Calculated properties

crystal & symmetry & theory & result \\
\hline
Sc₂RhGa intermetallic & P4/mmm, no. 123 & DFT (r2SCAN) & CIELAB lightness 73; CIELAB a* 3; b* coordinate in CIELAB colour space 3; CIELAB chroma 4 \\
lithium triniobate & C2/c, no. 15 & DFT (r2SCAN) & splitting of the top two valence bands 0.01 eV \\
MgGa2VO6 & P1 & r²SCAN+U & avg. spin mag. moment per V (own + induced) 1 μ_B \\
Rh₂IrPt₉ intermetallic & P4/mmm, no. 123 & DFT (r2SCAN) & size of the spin moment per rhodium atom with spin-orbit interaction included 0.32 μ_B; size of the spin moment per platinum atom with spin-orbit interaction included 0.11 μ_B; total ms (with SOC) 1.67 μB per formula unit \\
RuAl2 & Fddd & DFT (r2SCAN) & hole mass along the a-axis 0.13 m_e; b-axis hole mass mh,b 0.29 m_e; hole effective mass along [001] 0.54 m_e \\
KCrF3 & I4/mcm & r²SCAN + spin-orbit coupling & local orbital moment on Cr for spin quantisation along the c axis -0.014 μ_B; orbital moment μL of Cr for spins parallel to the a axis -0.022 μ_B \\
YZr2Cu6 & P6/mmm & DFT (r2SCAN) & wavelength of the dip in R(λ) 740 nm; R at the reflectance dip 69 % \\
calcium iridium carbide Ca₂IrC & P4/mmm, no. 123 & DFT (r2SCAN) & calculated energy gap including spin-orbit interaction 0.00 eV \\
Ca2NbPt3Ge4 & P-4m2 & DFT (r2SCAN) & Drude plasma energy ħΩ_p 3.34 eV; root mean square (RMS) electron velocity on the Fermi surface 4.56 ×10⁵ m/s; ρλ 23.0 ×10⁻¹⁶ Ω m²; lowest Drude plasma frequency 1.11 eV; maximum Drude plasma frequency 4.02 eV; ρλ along the most favorable axis 16.3 ×10⁻¹⁶ Ω m² \\
La₂Cu₇Ga₃ intermetallic & P2/m, no. 10 & DFT (r2SCAN) & real part of the dielectric function at 633 nm -6.6; imaginary part of the relative permittivity at 633 nm 13 \\
Ti₅Pd₃ intermetallic & P4/mmm, no. 123 & DFT (r2SCAN) & rigidity modulus 56.0 GPa; elastic modulus (E) 150 GPa; Poisson's coefficient ν 0.34; crystallographic density Dx 7.30 g cm⁻³; K 151 GPa; A^U 1.2 \\
GaZr₂(PO₄)₃ & R3̄c, no. 167 & DFT (r2SCAN) & n(Ga 4s) per atom summed over filled states 2.0; band center ε_4s − E_VBM of occupied Ga states -1.45 eV; n(Ga 4p) per atom summed over filled states 0.4; band center ε_4p − E_VBM of occupied Ga states -3.11 eV; n(Zr 4d) per atom summed over filled states 1.7; band center ε_4d − E_VBM of occupied Zr states -4.20 eV \\